DFT results

Formula & Symmetry & Case & Method & Remark & Result \\
\hline
gaseous HfCl(OH)3 & - & - & PBE0-D3(BJ) & - & total dipole moment 3.56 D; E(HOMO) -8.70 eV; calculated E$_{LUMO}$ − E$_{HOMO}$ 8.06 eV; zero-point energy (ZPE) 100.2 kJ mol⁻¹; S° at T = 298 K 401 J/(mol K); wavenumber of the strongest IR-active mode in the harmonic approximation 4018 1/cm \\
single-layer WSe$_{2}$ & - & recoil ejection of Se from the surface, kick along the outward normal to the Se atom, which has 3 Se-W bonds to the surface and is outermost, 1.51 nm² cell at 0 K, one trajectory after a recoil of 6.259 eV & r2SCAN molecular dynamics & - & potential energy change ΔV at 14.93 fs along the trajectory 1.43 eV; potential energy change ΔV at 32.44 fs along the trajectory 3.37 eV; potential energy change ΔV at 52.03 fs along the trajectory 4.66 eV; potential energy change ΔV at 86.06 fs along the trajectory 5.35 eV; potential energy change ΔV at 128.06 fs along the trajectory 5.59 eV; potential energy change ΔV at 176.06 fs along the trajectory 5.63 eV \\
HI on hydroxylated α-Al$_{2}$O$_{3}$(0001) with 15.3 bridging OH per nm² & - & coverage 0.73 per nm², reacted: split into I (unbound) and H (on O), 1 I-H bond opened & r2SCAN+rVV10 & not checked against measurements; other products may be lower & energy change on reactive adsorption of the gas-phase molecule (negative if exothermic) -1.24 eV \\
an isolated pair of neutral Al atoms & - & lowest electronic state found, classical scattering by the repulsive part of the potential, by centre-of-mass energy & scalar-relativistic Hartree-Fock & not checked against measurements & diffusion cross-section Q⁽¹⁾ at E = 100 eV 2.61 Å²; diffusion cross-section Q⁽¹⁾ at E = 300 eV 1.39 Å²; diffusion cross-section Q⁽¹⁾ at E = 1000 eV 0.611 Å²; diffusion cross-section Q⁽¹⁾ at E = 3000 eV 0.239 Å² \\
Al(iPr-amd)(CH3)2 adsorbed on Al-terminated θ-CuAl2(001) & - & iPr-amd: N,N'-diisopropylacetamidinate & r2SCAN+rVV10//rev-vdW-DF2 & the same calculation in rev-vdW-DF2 missed its lab check on binding energies & Gibbs free energy change on adsorption (harmonic) at 200 °C and 10 Pa 0.62 eV; Gibbs free energy change on adsorption (harmonic) at 300 °C and 10 Pa 0.98 eV; Gibbs free energy change on adsorption (harmonic) at 400 °C and 10 Pa 1.35 eV \\
gas-phase reaction SnMe2(OH)2 → SnMe2(OH) + OH & - & - & a collision-limit estimate on r2SCAN-D4//PBE0-D3(BJ) & not checked against measurements & log10 of the upper limit to the high-pressure-limit rate constant (s⁻¹) at 200 °C -23.8; log10 of the upper limit to the high-pressure-limit rate constant (s⁻¹) at 300 °C -16.5; log10 of the upper limit to the high-pressure-limit rate constant (s⁻¹) at 400 °C -11.4 \\
MoSi2 & - & step along [1-11] on the (110) surface, C11b structure, unreconstructed, one layer high, from the vicinal (2 1 -1) surface with terraces 5.9 Å wide, third lowest-energy edge termination in PBEsol at midway chemical potentials, whose least coordinated atom is Mo with 5 neighbours, with 1 fewer Si atom per period than the crystal and its terraces would have, for the Si atom with 8 neighbours within 3.13 Å & PBEsol & - & outward relaxation perpendicular to the vicinal surface relative to the bulk-terminated position -0.04 Å; mean bond strain with respect to the bulk crystal -0.6 % \\
amorphous indium gallium zinc oxide with an atomic ratio of In:Ga:Zn = 3:1:2 & - & O atom (bonded to 4 In; 3.82 Å from the defect) at interstitial H (charge -1; as a hydroxyl; nearest metals In at 2.7 Å, In at 2.8 Å, In at 2.8 Å, Ga at 2.9 Å and Zn at 3.3 Å) & r2SCAN & such values missed their lab check; a learned potential made the glass; it may ionize in a larger cell; metals trap two of the electrons, and in HSE06 such forms are almost never as stable as charge +1 & nuclear quadrupole coupling constant C_Q of ¹⁷O 1.95 MHz; EFG asymmetry parameter η 0.81 \\
amorphous indium gallium zinc oxide with an atomic ratio of In:Ga:Zn = 10:1:1 & - & In atom (bonded to 5 O; 3.22 Å from the defect) at an O vacancy (charge 0; the missing O was bonded to 2 In and 1 Ga; nearest metals Ga at 1.8 Å, In at 2.1 Å, In at 2.6 Å, In at 3.1 Å and In at 3.2 Å) & LAK on r2SCAN geometries & such values missed their lab check, which had only other elements; a learned potential made the glass; it may ionize in a larger cell & C_Q(¹¹⁵In) -298 MHz \\
individual copper atom on otherwise adsorbate-free silicon (100) with rows of buckled dimers forming a p(2×2) structure & - & - & r2SCAN+rVV10 & this method missed its lab check on barriers; the adatom is metastable, as it's lower once it enters or rearranges the surface; it may sink or react before it hops; a lower route may have been missed & hopping diffusion barrier E$_{hop}$ along the next-easiest direction after the easiest 0.819 eV \\
perovskite SrTiO$_{3}$ with 3 Sr replaced by Ba in a supercell of 4 formula units & - & lowest arrangement found, (001) film at -1% biaxial strain, space group Pm, pseudocubic axes a ≤ b & PBEsol on r2SCAN+rVV10 geometries & not checked against measurements; functionals give different space groups; for one orientation of the dopants & mean Ti Born charge Z* parallel to a 6.94 e; mean Ti BEC along b 6.94 e; avg. Ti Born effective charge (BEC, cc component) 5.81 e; mean O Born charge Z* parallel to a -3.22 e; mean O BEC along b -3.22 e; avg. O Born effective charge (BEC, cc component) -2.87 e \\
LiNbO3 & R3c & LiNbO3-type structure, in biaxial tension in (10-10), equal strains in the plane, free along its normal & r2SCAN & - & effective elastic constant of the slowest sound wave at a biaxial strain of 6% 0.5 GPa \\
CH$_{3}$N(CH$_{2}$)CHCN(CH$_{3}$)CH$_{3}$ + O → CH$_{3}$N(CH)CHCN(CH$_{3}$)CH$_{3}$ + OH reaction with all species adsorbed on Co(0001) & - & - & rev-vdW-DF2 & - & r(C···H) of the scissile bond in the transition structure 1.53 Å; H-O bond length in the transition state (forming bond) 1.23 Å; transition-state imaginary-mode wavenumber with immobile slab atoms, sign dropped 1552 1/cm; transition-state net Bader charge of the adsorbate -1.57 e; ZPE correction to the forward barrier -0.14 eV \\
monoclinic InPt$_{2}$Ca$_{2}$ & C2/c, No. 15 & r2SCAN structure, axes b < c < a & LAK + Boltzmann transport with a constant mean free path & not checked against measurements & orbital MR (B ⊥ I, Bλ = 100 T nm, three-axis average) 3.1 %; orbital MR (B ⊥ I, Bλ = 1000 T nm, three-axis average) 60 %; longitudinal orbital MR ratio [ρ(B) − ρ(0)]/ρ(0) at Bℓ = 100 T nm, three-axis mean 1.5 %; longitudinal orbital MR ratio [ρ(B) − ρ(0)]/ρ(0) at Bℓ = 1000 T nm, three-axis mean 29 % \\
Al$_{0.25}$Ga$_{0.75}$N with SiO$_{2}$ films on its polar faces & - & N atom (bonded to 1 Si at 1.82 Å and 3 Ga at 1.94 to 1.95 Å; 0.7 Å into the Al0.25Ga0.75N from the interface at the N face (000-1) of Al0.25Ga0.75N) in a stack & HSE06 ΔSCF & atoms' shifts narrowly missed their lab check; one small model of the interface & ΔBE(N 1s) vs. the Al$_{0.25}$Ga$_{0.75}$N interior mean 0.37 eV \\
Hf silicate Hf-O bond cleavage by HCl (Hf(OH)$_{3}$-OSi(OH)$_{3}$ cluster, water as solvent) & - & 3 further explicit waters, etchant at 1 mol/L, its parts already together, a path on which the metal first binds the new group & ωB97M-V/C-PCM//B3LYP-D4 & this method missed its lab check; includes the metal's uptake of water; the metal may hold too few waters; forms with a further bridge, which can be much lower, were left out & complexation free energy at 25 °C (reactant complex minus separated reactants) -106.6 kJ mol⁻¹; first transition-state free energy referenced to the reactants at infinite separation (hafnium–chlorine bond formation, 25 °C) -61.9 kJ mol⁻¹; relative free energy ΔG of IM1 at 25 °C (bond still intact, new ligand other than water at the metal centre, separated reactants taken as zero) -110.2 kJ mol⁻¹; Gibbs energy ΔG at 25 °C of transition state 2 (2 hydrogen transfers) referenced to infinitely separated reactants -61.4 kJ mol⁻¹; Gibbs free energy change at 25 °C from the separated reactants to the second intermediate, with the bond intact and a new non-water ligand on the metal center -74.1 kJ mol⁻¹; free energy of the product complex with respect to the isolated reactants at 25 °C -87.2 kJ mol⁻¹ \\
cubic Pt & Fm-3m, No. 225 & O$_{i}$ defect, under 1 bar each of H2O and H2, if no compound forms & r2SCAN & this method missed its lab check on heats of solution; run without spin, though r2SCAN would give the crystal moments & log₁₀ c$_{eq}$ (dissolved O atoms per host atom, T = 100 °C) -52.9; log₁₀ c$_{eq}$ (dissolved O atoms per host atom, T = 400 °C) -30.2; log₁₀ c$_{eq}$ (dissolved O atoms per host atom, T = 800 °C) -19.5 \\
single Li atom on freestanding pristine monolayer 1T-HfS$_{2}$ & - & - & r2SCAN+rVV10 & this method missed its lab check & binding energy at the most stable site, relative to the free atom (positive = bound) 2.83 eV; formation energy at the most stable site, referenced to bulk Li -1.21 eV \\
H-loss channel forming ScH(OH)⁻ in DEA to gaseous ScH$_{2}$(OH) & - & - & r2SCAN-D4//ωB97X-D3(BJ) & not checked against measurements & 0 K thermochemical limit for the reaction 2.28 eV \\
free-standing (011) slab of polar orthorhombic (Pca21) Hf$_{0.5}$Zr$_{0.5}$O$_{2}$ with 6 cation layers & - & polar axis c, Hf and Zr in alternate planes, with 1 × (OH⁻ added on the positive face and H⁺ added on the negative face) per 37 Å² cell & LDA on r2SCAN+rVV10 geometries & not checked against measurements & surface energy (mean of both faces, relative to the crystal and free H2O at 0 K) 1.27 J m⁻²; E$_{form}$ from bulk monoclinic P21/c and free molecular H$_{2}$O at 0 K 539.7 meV per cation; polymorph energy of the bulk from which the slab was cut, measured from the monoclinic (P21/c) bulk 43.3 meV per cation; E(products) − E(reactants) per pair of charges put on the faces when the bare slab takes up H$_{2}$O -3.408 eV \\
reactant complex of the gas-phase reaction Ru(C2H5)Cp(CO)2 + SiCl(OSiH3)3 → RuCpCl(CO)2 + Si(OSiH3)3(CH2CH3) & - & singlet; second reactant: a molecular model of a chloride; surface modeled: silica & ωB97X-D3(BJ) & - & entropy change from the isolated reactants at 298 K and 1 bar -208.3 J/(mol K); Hirshfeld charge of the first reactant fragment 0.01 e \\
sulfur–germanium neutral-atom pair in isolation & - & lowest electronic state found, head-on collision, by centre-of-mass energy & scalar-relativistic ωB97M-V & not checked against measurements & distance of closest approach r$_{0}$ at E = 1 eV 1.537 Å; distance of closest approach r$_{0}$ at E = 3 eV 1.492 Å; distance of closest approach r$_{0}$ at E = 10 eV 1.381 Å; distance of closest approach r$_{0}$ at E = 30 eV 1.206 Å; distance of closest approach r$_{0}$ at E = 100 eV 0.943 Å; distance of closest approach r$_{0}$ at E = 300 eV 0.711 Å \\
HN(CH$_{3}$)$_{2}$* dissociation to N(CH$_{3}$)$_{2}$* and H* on the Mo/N termination of β-Mo$_{2}$N(001) & - & - & optB88-vdW//rev-vdW-DF2 & not checked against measurements & reaction energy with each species adsorbed separately 0.00 eV \\
polar Pca2₁ HfO$_{2}$ with cation-site Al and anion-site F fractions of 6.25% and 3.12% respectively & - & stress-free, one quasi-random Hf30Al2O62F2 cell & r2SCAN & - & direction-averaged clamped-strain static permittivity 22.1; clamped static relative permittivity along a (long axis) 19.2; static relative permittivity ε$_{r}$ along the b axis at constant strain 23.9; κ along the polar axis c (static, fixed strain) 23.2 \\
cubic Zn$_{11}$Rh$_{2}$ & I-43m, No. 217 & - & optB88-vdW//rev-vdW-DF2 & not checked against measurements & harmonic ΔG of formation at 200 °C -0.222 eV per atom; harmonic ΔG of formation at 300 °C -0.220 eV per atom; harmonic ΔG of formation at 400 °C -0.217 eV per atom \\
NH$_{2}$* on CO-precovered Mo(110), 7.1 CO nm⁻² & - & 1.12 nm² cell & RPBE//rev-vdW-DF2 & the same calculation in rev-vdW-DF2 missed its lab check on clean surfaces & formation energy (reference species: NH$_{3}$(g), H$_{2}$(g)) -0.67 eV; E$_{ads}$ − E$_{ads}$(clean surface), positive if weaker 0.06 eV \\
wurtzite AlN & - & Cl$_{i}$ defect, charge +1, no free-carrier scattering, 1e20 defects/cm³, averaged over directions & PBEsol (partly with r2SCAN force constants) + T-matrix and Boltzmann transport & the same calculation in r2SCAN missed its lab check on dopants that give free carriers; the defect's scattering is probably a little low & lattice thermal conductivity (LTC) at T = 200 K 181 W/mK; lattice thermal conductivity (LTC) at T = 400 K 99.8 W/mK; lattice thermal conductivity (LTC) at T = 600 K 72.0 W/mK \\
a-GaZnO (Ga:Zn = 1:5) & - & Zn atom (bonded to 3 O and 1 H; to 3 O without the defect; 2.11 Å from the defect) at an O vacancy holding two H (charge 0; as two H on metals; the missing O was bonded to 4 Zn; nearest metals Zn at 1.7 Å, Zn at 1.8 Å, Zn at 2.8 Å, Zn at 2.9 Å and Zn at 3.7 Å) & LAK on r2SCAN geometries & such values missed their lab check; a learned potential made the glass & ⁶⁷Zn quadrupolar coupling constant C_Q 45.6 MHz \\
a free-standing (010) film of 5 cation layers cut from polar orthorhombic (Pmn21) HfO2 & - & indexed on a 3.4 × 5.1 × 3.8 Å cell, bare & LDA on r2SCAN+rVV10 geometries & not checked against measurements & surface energy (mean of both faces) 1.82 J m⁻²; ΔE vs. bulk monoclinic (P21/c) 687.8 meV per cation; polymorph energy of the bulk from which the slab was cut, measured from the monoclinic (P21/c) bulk 101.0 meV per cation; magnitude of the vacuum-level offset between the two faces 0.58 eV \\
CsCl-type NiAl(110) / L12 Al3Sc(111) junction & - & listed from the bottom up, matched at 10:4 surface cells, strained by up to 0.6%, each crystal's close-packed rows turned from the last one's by 6° & PBEsol & the same calculation in r2SCAN missed its lab check; an idealized interface & work of adhesion (W$_{adh}$) between the lower NiAl slab and the upper Al$_{3}$Sc slab 2.53 J m⁻² \\
elementary step CH$_{3}$CH$_{2}$OH* → CH$_{3}$CHOH* + H* on F-covered Ir(111) with 11.6 preadsorbed F atoms per nm² & - & 1.03 nm² cell & rev-vdW-DF2 & - & r(C···H) of the scissile bond in the transition structure 1.65 Å; transition-state imaginary-mode wavenumber with immobile slab atoms, sign dropped 491 1/cm; transition-state net Bader charge of the adsorbate 0.48 e; ZPE correction to the forward barrier -0.11 eV \\
CH$_{3}$F(ads) → CH$_{3}$(ads) + F(ads) on TiN(100) with mixed N/Ti termination & - & - & harmonic transition-state theory on RPBE//rev-vdW-DF2 & - & log10 k$_{fwd}$ (s⁻¹) at 200 °C 7.2; log10 k$_{fwd}$ (s⁻¹) at 300 °C 8.2; log10 k$_{fwd}$ (s⁻¹) at 400 °C 9.0; 300 °C reverse rate constant per site at unit coverages, log10(k/s⁻¹) -8.4; log10 γ at 300 °C, γ = reaction probability per gas-surface collision -7.7 \\